DFT results

* tetragonal YSc2InN4 (I-4m2), -1.6% biaxial strain in the (001) plane: r2SCAN meta-GGA εzz (z normal to the (001) plane) 1.146 %
* Ta2CuAl3 (R-3m): MACE-MPA-0 (machine-learned potential) average volume per atom 15.0 Å³/atom
* orthorhombic Li2PbGeSe2S2 (Fmm2): QSGW calculated min. direct gap 3.335 eV
* rhombohedral FrTlI2 (R-3m): r2SCAN meta-GGA cell parameter a 5.267 angstrom, unit cell dimension c 26.16 angstrom, volumetric mass density 5.401 g cm⁻³, mean nearest-neighbour (NN) spacing 3.666 angstrom, mean interatomic distance between iodine and its 6 nearest neighbouring atoms 3.748 angstrom
* rhombohedral TlCoF6 (R-3): DFT (PBEsol) E_f -1.73 eV/atom
* tetragonal TiCuGe (P4/nmm): DFT (PBEsol) E_f -0.50 eV/atom
* monoclinic InGaSbP (Cm): HISS calculated bandgap 0.86 eV
* MgPbSn4Se3S3 (P2/m): DFT (PBEsol) E_f -0.58 eV/atom